First-principles data

Q: What does LAK on r2SCAN geometries give for an In atom (bonded to 5 O; 2.63 Å from the defect) at an O vacancy holding two H (charge 0; as one H on metal and a hydroxyl; the missing O was bonded to 3 In; nearest metals In at 2.0 Å, In at 2.1 Å, In at 2.3 Å, Zn at 3.0 Å and Zn at 3.2 Å) in InGaZnO<sub>4</sub> (amorphous) (remark: such values missed their lab check, which had only other elements; a learned potential made the glass; it may ionize in a larger cell; includes a lasting rearrangement of the glass; the sign means little, as η is near 1)?
A: The QCC C_Q for In-115 is -219 MHz.